{"formula": "Ta5Mn6Al", "sg": "Immm, No. 71", "xc": "r2SCAN", "heat of formation [eV per atom]": -0.1}